{"formula": "orthorhombic scandium monogermanide", "sg": "Immm, no. 71", "xc": "r2SCAN", "volume [Å³/atom]": 19}
{"formula": "tetragonal CaAgF4", "sg": "I41/a, no. 88", "xc": "r2SCAN", "mean spins with what they induce (Ag) [μB]": 1}